Simulation summary

Task: estimate the OFR2 result for Fe2Se3 (space group R-3) (spins ferromagnetic) (remark: doubtful: it includes the strain energy of another functional's geometry).
Answer: formation energy -0.27 eV atom⁻¹

Q: What does r2SCAN meta-GGA give for Pb4CdS3Se2 (space group R3m)?
A: The formation energy is -0.67 eV atom⁻¹.

Task: estimate the PET-OMat-S+D3(BJ) (machine-learned potential) result for ordered HgS0.25Se0.25Te0.5 (space group Ama2).
Answer: formation energy -0.12 eV atom⁻¹

Task: estimate the PET-OMAD-S+D3(BJ) (machine-learned potential) result for GaB3NPAs2 (space group Cm).
Answer: formation energy -0.10 eV atom⁻¹

Task: estimate the rev-vdW-DF2 result for tantalum tungsten telluride (TaW3Te8) (space group P-6m2).
Answer: formation energy -0.11 eV atom⁻¹

Task: estimate the HSE06 hybrid DFT result for lead cadmium bromide (Pb2CdBr6) (space group P-31m) (remark: doubtful: it includes the strain energy of another functional's geometry).
Answer: formation energy -1.04 eV atom⁻¹

Task: estimate the DFT-LDA result for Mo2CrN (space group P63/mmc) (remark: doubtful: it includes the strain energy of another functional's geometry).
Answer: formation energy 0.03 eV atom⁻¹

Task: estimate the MACE-MPA-0 (machine-learned potential) result for Sr2LuNbO6 (space group C2/m).
Answer: formation energy -3.26 eV atom⁻¹

Q: What does DFT (PBEsol) give for Mg2Sn5S5Se2 (space group R3m)?
A: The formation energy is -0.69 eV atom⁻¹.

Q: What does LAK give for cesium magnesium arsenide (Cs4MgAs2) (space group R-3m)?
A: The formation energy is -0.50 eV atom⁻¹.

Q: What does r2SCAN meta-GGA give for Ga2B3N5 (space group Cm)?
A: The formation energy is -0.80 eV atom⁻¹.

Q: What does optPBE-vdW give for Pt2ZrTeSe5 (space group Cm)?
A: The formation energy is -0.61 eV atom⁻¹.

Task: estimate the BEEF-vdW result for intermetallic Rh4AuIn3 (space group P4/mmm).
Answer: formation energy -0.30 eV atom⁻¹

Q: What does optB88-vdW give for intermetallic V2RhPd (space group P4/mmm) (remark: doubtful: it includes the strain energy of another functional's geometry)?
A: The formation energy is -0.29 eV atom⁻¹.

Q: What does OFR2 give for Ba2CuPd3Zn4 (space group C222) (remark: doubtful: it includes the strain energy of another functional's geometry)?
A: The formation energy is -0.39 eV atom⁻¹.

Task: estimate the DFT (PBEsol) result for palladium lead antimonide (Pd6PbSb) (space group P4/mmm).
Answer: formation energy -0.35 eV atom⁻¹

Task: estimate the WC result for intermetallic Sc2CrNi9 (space group P4/mmm) (remark: doubtful: it includes the strain energy of another functional's geometry).
Answer: formation energy -0.28 eV atom⁻¹

Task: estimate the PET-OMAD-S (machine-learned potential) result for ordered Sr0.5Ca0.5PdIn2Si (space group C2).
Answer: formation energy -0.45 eV atom⁻¹

Q: What does optPBE-vdW give for HfV2Se6 (space group C2/m)?
A: The formation energy is -0.89 eV atom⁻¹.

Q: What does DFT (PBEsol) give for HfTaNb2O8 (space group C2/m)?
A: The formation energy is -2.86 eV atom⁻¹.

Q: What does vdW-DF-C09 give for PdAgF4 (space group C2/m)?
A: The formation energy is -1.27 eV atom⁻¹.

Task: estimate the HSE06 hybrid DFT result for intermetallic IrBi2 (space group C2/m).
Answer: formation energy -0.09 eV atom⁻¹

Task: estimate the rev-vdW-DF2 result for VNbSe2Te2 (space group P-6m2).
Answer: formation energy -0.58 eV atom⁻¹

Task: estimate the DFT-LDA result for intermetallic Mn2IrNi3Ga2 (space group P-4m2).
Answer: formation energy -0.24 eV atom⁻¹

Task: estimate the PET-OMat-S (machine-learned potential) result for tungsten cobalt silicide (WCo3Si5) (space group I-4m2).
Answer: formation energy -0.35 eV atom⁻¹

Task: estimate the DFT-LDA result for Al3PAs2 (space group Immm).
Answer: formation energy -0.31 eV atom⁻¹

Task: estimate the r2SCAN meta-GGA result for intermetallic MnRhPdGa (space group F-43m).
Answer: formation energy -0.64 eV atom⁻¹

Q: What does DFT (PBEsol) give for intermetallic La3Zn4Sn2 (space group C2/m)?
A: The formation energy is -0.55 eV atom⁻¹.

Task: estimate the SCAN result for Hf2Si (space group I4/mcm) (remark: doubtful: it includes the strain energy of another functional's geometry).
Answer: formation energy -0.75 eV atom⁻¹
Experiment gives it a formation enthalpy of -0.65 eV/atom (298 K).

Task: estimate the optPBE-vdW result for 2H-NbS2 (space group P63/mmc).
Answer: formation energy -1.21 eV atom⁻¹
Experimentally, NbS2 (phase not stated) has a formation enthalpy of -356 kJ/mol (298.15 K).

Task: estimate the r2SCAN meta-GGA result for cadmium mercury selenide (Cd2HgSe3) (space group Imm2).
Answer: formation energy -0.58 eV atom⁻¹

Q: What does PET-OMat-S (machine-learned potential) give for InSbSeTe2 (space group R-3m) (R-3m order with 33% unlike pairs) (remark: doubtful: it includes the strain energy of another functional's geometry)?
A: The formation energy is -0.24 eV atom⁻¹.